{"formula": "TiN4O12", "sg": "P2_1/c", "xc": "r2SCAN+rVV10", "energy of formation [eV/atom]": -0.81}
{"formula": "SnAg2BaS4", "sg": "I-42m", "xc": "r2SCAN+rVV10", "energy of formation [eV/atom]": -0.93}
{"formula": "Pt5Ge2", "sg": "P63cm", "xc": "r2SCAN", "energy of formation [eV/atom]": -0.16}
{"formula": "Er2TeO6", "sg": "P42/mnm", "xc": "HSE06", "energy of formation [eV/atom]": -2.60}
{"formula": "NbSeS", "sg": "R3m", "xc": "rev-vdW-DF2", "energy of formation [eV/atom]": -1.00}
{"formula": "Nb54O", "sg": "P-4m2", "case": "no spin", "xc": "r2SCAN", "energy of formation [eV/atom]": -0.06}
{"formula": "W2TeS3", "sg": "Imm2", "xc": "r2SCAN+rVV10", "energy of formation [eV/atom]": -0.67}
{"formula": "Bi2O2(SO4)", "sg": "Pnma", "xc": "r2SCAN+rVV10", "energy of formation [eV/atom]": -1.51}
{"formula": "Mg4Hf12ON15", "sg": "I4/mmm", "case": "no spin", "xc": "r2SCAN", "energy of formation [eV/atom]": -1.87}
{"formula": "Hf2Ti3C4", "sg": "C2/m", "xc": "r2SCAN", "energy of formation [eV/atom]": -0.94}
{"formula": "Sc4O", "sg": "P2/m", "xc": "r2SCAN", "energy of formation [eV/atom]": -1.26}
{"formula": "BiAgPd2", "sg": "Fm-3m", "xc": "r2SCAN+rVV10", "energy of formation [eV/atom]": -0.20}
{"formula": "PbBe15Si16As32", "sg": "I-4", "xc": "r2SCAN", "energy of formation [eV/atom]": -0.24}
{"formula": "triclinic CuWO4", "sg": "P-1", "xc": "r2SCAN+U+rVV10", "energy of formation [eV/atom]": -1.75, "measured": "formation enthalpy = -1105 kJ/mol (298 K)"}
{"formula": "Ti8C3N2", "sg": "C2/m", "xc": "r2SCAN", "energy of formation [eV/atom]": -1.18}
{"formula": "Mg15CdZn16S32", "sg": "I-4m2", "xc": "r2SCANh", "energy of formation [eV/atom]": -1.31}
{"formula": "In5Au3La2", "sg": "Cmc2_1", "xc": "r2SCAN", "energy of formation [eV/atom]": -0.68}
{"formula": "GaIr3La6", "sg": "Amm2", "xc": "r2SCAN", "energy of formation [eV/atom]": -0.62}
{"formula": "Hf4MgN5", "sg": "I4/m", "xc": "r2SCAN+rVV10", "energy of formation [eV/atom]": -1.91}
{"formula": "Ga3Ti2Zr3", "sg": "P6_3/mcm", "xc": "r2SCAN", "energy of formation [eV/atom]": -0.59}
{"formula": "Sm2C2Te", "sg": "C2/c", "xc": "HSE06", "energy of formation [eV/atom]": -0.86}
{"formula": "SrSb2", "sg": "P2_1/m", "xc": "r2SCAN+rVV10", "energy of formation [eV/atom]": -0.82}
{"formula": "Ba2NpMoO6", "sg": "I4/m", "xc": "r2SCAN+U", "energy of formation [eV/atom]": -3.09}
{"formula": "Hf2NbMn3", "sg": "P63/mmc", "xc": "r2SCAN", "energy of formation [eV/atom]": -0.12}